compound, symmetry, case, theory, remark, result, expt.
zinc blende CdSe, F-43m, -, r2SCAN+D3(BJ), -, bulk modulus B 54 GPa, CdSe (P63mc): bulk modulus 53 GPa
Hg4SSeTe2, I-4, -, Stillinger-Weber (force field), -, lowest zone-centre optic mode frequency (negative when imaginary) 55.24 cm⁻¹, -
C9H5N, P-1, -, LDA, -, harmonic mean of the directional hole effective masses 3.019 m₀, -
Ni3PO7, R3m, -, r2SCAN, not the ground state; doubtful, average volume per atom 10.5 Å^3/atom, -
Pt3AuSi6 (platinum gold silicide), R-3m, -, r2SCAN, -, average volume per atom 16.4 Å^3/atom, -
GdPd2In3, P6/mmm, -, rVV10+U, -, calculated band gap 0.00 eV, -
In5H9 (indium hydride), I4mm, -, LDA, -, calculated band gap 0.00 eV, -
NaSnCl3, Pm, -, SCAN, -, average volume per atom 32.0 Å^3/atom, -
intermetallic ScLuZr6, P-6m2, -, BEEF-vdW, -, average volume per atom 24.0 Å^3/atom, -
Ga3AlP2As2, Fmm2, -, GFN1-xTB (tight binding), -, average volume per atom 22.7 Å^3/atom, -
intermetallic W3Ru2, R-3m, -, LDA (VWN), -, density of states N(E) averaged over approximately EF ± 0.2 eV 0.720 states/eV per atom, -
AgCdF3 (silver cadmium fluoride), Pm-3m, -, r2SCAN, -, average volume per atom 16.3 Å^3/atom, -
Sr4SbAsBr2, I-4m2, -, LDA, -, average volume per atom 31.9 Å^3/atom, -
Hf2ZrTiSe8 (hafnium zirconium titanium selenide), C2/m, -, vdW-DF-cx, -, average volume per atom 24.8 Å^3/atom, -
Al8N2AsP3Sb2, C2, -, LMBJ, -, harmonic mean of the directional hole effective masses 1.074 m₀, -
intermetallic V4Cr, R-3m, -2% [0001] uniaxial strain, r2SCAN, -, calculated band gap 0.00 eV, -
CdHfF6 (cadmium hafnium fluoride), P4/mmm, -1.5% (001) biaxial strain, r2SCAN, -, strain perpendicular to the (001) plane 0.369 %, -
Rb2SeI6, Fm-3m, -, r2SCAN, -, shear modulus (VRH average) 5.91 GPa; Young's modulus (Voigt–Reuss–Hill average) 15.26 GPa; C11 17.23 GPa; C12 9.57 GPa; C44 7.91 GPa, -
TaVPd, P4mm, -, r2SCAN+rVV10, -, density of states N(E) averaged over approximately EF ± 0.2 eV 0.875 states/eV per atom, -
intermetallic Ti5Cu3Pt2, P3m1, -, r2SCAN, -, density of states N(E) averaged over approximately EF ± 0.2 eV 0.802 states/eV per atom, -
intermetallic Hf4Ag3PdCu4, Fmm2, -, r2SCAN, -, average volume per atom 16.5 Å^3/atom, -
RaAs2O6, P-31m, +0.8% [1-100] uniaxial strain, HSE06, -, calculated Eg (direct) 5.452 eV; E(ε) − E(0) 0.515 meV/atom; stress along the uniaxial loading direction (positive for tension) 1.615 GPa, -
IrBiSe (iridium bismuth selenide), P2_13, -, r2SCAN, -, average volume per atom 21.3 Å^3/atom, -
ZrCo3Al2, P4/mmm, -, PBEsol+DMFT, -, calculated band gap 0.00 eV, -